DFT results

According to PBEsol, rhombohedral CdGa4P4Se (No. 160) has a ΔHf of -0.4 eV atom⁻¹.